[r²SCAN] Ta at the coincidence interface of Rh(111) with Ta-terminated WC-type TaN(0001), one solute atom per 1.00 nm², matched at 16:13 surface cells, rotated by 13.9°, TaN strained by 1.5% and 1.5% (remark: not checked against measurements; an idealized interface, with no sites tried inside the TaN; the host has moments that may be an artifact; the conductor would break within itself first): free-surface segregation energy in rhodium, solute on the Rh fracture surface, referenced to a bulk substitutional site (negative if bound) = -0.31 eV
[r²SCAN] Ag at the Rh/β-Si3N4 coincidence phase boundary, (111) plane of Rh against (0001) plane of β-Si3N4, one impurity atom per 1.56 nm², near-coincidence match of 25:3 surface cells, in-plane rotation 30°, misfit accommodated by straining Si3N4 2% and 2% (remark: not checked against measurements; an idealized interface, with no sites tried inside the Si3N4; the host has moments that may be an artifact; the fracture surfaces are metastable; includes a transfer of charge that parted faces wouldn't have): ΔE_seg^s, bulk Rh substitutional site → Si3N4 fracture surface (negative if segregation is favored) = -0.51 eV